Formula	Case	Functional	Remark	Result
CO<sub>2</sub>/β-Mo<sub>2</sub>N(001) (mixed Mo/N termination)	-	detailed balance with unit sticking on RPBE//rev-vdW-DF2	the same calculation in rev-vdW-DF2 missed its lab check on binding energies	log10 of the desorption rate constant in s⁻¹ (200 °C) 6.6; log10 of the desorption rate constant in s⁻¹ (300 °C) 8.3; log10 of the desorption rate constant in s⁻¹ (400 °C) 9.5
gaseous WOCl4(OMe2)⁺	doublet, cation of: tetrachloro(dimethyl ether)oxotungsten	ωB97X-D3(BJ)	-	zero-point energy 2.513 eV
silanol-terminated SiO<sub>2</sub> (α-cristobalite, (101) face) with 4.9 single ≡Si–OH sites per nm²	O atom (in C4H10AlO4; bonded to 2 O) of the adsorbed product of the step O-AlMe(OiPr)* + O3 → O-Al(OiPr)(OOOMe)* (earlier: AlMe2(OiPr) monomer binds at O-H and loses Me as CH4), at a coverage of 0.61/nm²	HSE06 ΔSCF on r2SCAN+rVV10 geometries	its lab check passed, but had no case like this; the product may have lower forms; less sure, as electrons probably drifted into a level that the hole pulls down	core-level O 1s binding energy (from the vacuum level of the adsorbate-free surface, calibrated to one measured line) 540.88 eV; core-level O 1s binding-energy shift (relative to the substrate's own line) 2.93 eV
SiH<sub>2</sub>F<sub>2</sub>* on Mo(111)	-	r2SCAN+rVV10//rev-vdW-DF2	the same calculation in rev-vdW-DF2 missed its lab check on binding energies; some starts fell apart, so it may be short-lived	harmonic free energy of adsorption at 10 Pa (200 °C) -0.57 eV; harmonic free energy of adsorption at 10 Pa (300 °C) -0.32 eV; harmonic free energy of adsorption at 10 Pa (400 °C) -0.07 eV
Mo atom inserted into amorphous Ti<sub>42</sub>Si<sub>8</sub>N<sub>50</sub>	initially placed in the largest voids and relaxed, averaged over sites	r²SCAN	not checked against measurements; a learned potential made the glass	solution energy (against bulk Mo) 0.85 eV
W(110) at a terrace loading of 5.3 Cl/nm²	etch step *WCl4 + *Cl → WCl5(g) (the W is an adatom, and takes Cl from the terrace), 1.13 nm² supercell	r2SCAN+rVV10	not checked against measurements; a higher saddle may lie on the way; the open-shell product is less sure	overall barrier (largest rise from any state to a later one, desorption included) 5.96 eV
isolated slab with 8 metal-atom layers built from bulk ferroelectric Pca21 ZrO<sub>2</sub> in the (101) orientation	polar axis ∥ c, 1×2 cell (74 Å²), OH⁻ adsorption on the (+) face and H⁺ adsorption on the (−) face, 3 each per cell	r2SCAN+rVV10	not checked against measurements	change from the bulk in the spacing between cation layers 7 and 8 (counted from the polarization's positive face) -7.7 %
dissociation of an adsorbed C6 chain into CCCC* and C2* on the Al-terminated Al<sub>3</sub>Ta(110) surface	chain-C6: a chain of bare carbon atoms	rev-vdW-DF2	-	C-C distance in the transition state (breaking bond) 2.14 Å; magnitude of the transition state's imaginary frequency (rigid slab) 299 cm-1; net Bader charge on the adsorbate in the transition state -6.68 e; zero-point correction to the forward barrier -0.02 eV
amorphous InGaZnO<sub>4</sub>	Zn atom (bonded to 4 O; 3.76 Å from the defect) at an O vacancy holding one H (charge -1; as H on metal; the missing O was bonded to 3 In and 1 Ga; nearest metals Ga at 2.0 Å, Ga at 2.2 Å, In at 2.3 Å, In at 2.3 Å and In at 2.9 Å)	HSE06 on r2SCAN geometries	such values missed their lab check; a learned potential made the glass; metals trap two of the electrons, and in HSE06 such forms are almost never as stable as charge +1; includes a lasting rearrangement of the glass	quadrupole coupling C_Q of ⁶⁷Zn -11.3 MHz
titanium–gold neutral-atom pair in isolation	projectile: Au, target: Ti at rest, energy: lab frame, scattering: classical, potential: repulsive part, state: lowest found	scalar-relativistic r2SCAN	not checked against measurements	nuclear stopping cross section (at 511 eV) 696 eV Å²; nuclear stopping cross section (at 1534 eV) 1340 eV Å²; nuclear stopping cross section (at 5115 eV) 2520 eV Å²; nuclear stopping cross section (at 15345 eV) 4070 eV Å²
splitting of Ir(CH<sub>2</sub>CHCH<sub>2</sub>)(CO)* into co-products Ir(CO)* and CH<sub>2</sub>CHCH<sub>2</sub>* on the (111) face of iridium	-	rev-vdW-DF2	this method missed its lab check	activation barrier from the adsorbed reactant 0.62 eV
cubic diamond (carbon)	Cu on a lattice site (Cu<sub>C</sub>), q = 0, S = 3/2, approximately T<sub>d</sub> symmetry	HSE	-	net spin on all the C atoms 2.29 electrons; net spin on all the Cu atoms 0.71 electrons